DD-PBE0 on HSE06 geometries gives a Nb-for-Zr substitution next to an O vacancy (Nb_Zr–V_O) in monoclinic ZrO2 (charge 0, spin 1/2, on the O site with 4 Zr at a mean 2.21 Å, about C1 symmetry, nucleus: Zr with 6 O at 2.07 to 2.22 Å, 3.39 Å from the atom with the most spin) (remark: not checked against measurements) a CQ(⁹¹Zr) of -41.2 MHz. PBEsol on HSE06 geometries gives a Sc-for-Hf substitution next to the H interstitial (Sc_Hf–H_i) in HfZrO4 (Pc, No. 7) (polar orthorhombic phase, Hf and Zr in alternate (001) planes, charge -1, spin 1/2, about C1 symmetry, nucleus: Zr with 7 O at 2.06 to 2.30 Å, with the most spin) (remark: not checked against measurements; this charge is never the stable one) a CQ(⁹¹Zr) of 25.6 MHz.